According to HSE06, Au on Si's site near the interface of pseudomorphic Si0.75Ge0.25 on Si(001) (2.1 Å into the Si0.75Ge0.25 from interface 1, site bonded to 4 Si) (remark: one site in one model; this method missed its lab check) has an isotropic Au-197 hyperfine coupling of the atom with the most spin (charge state 0) of -34.9 MHz.